Computed values

Within HSE06 hybrid DFT, O2-substituted 1T-HfSe2 single layer, O2 on the Se sublattice, free-standing is found to have a most stable charge state for E_F at midgap of 0.00 e, a highest accessible stable charge state q of 0.00 e and a smallest stable q (signed) of -2 e.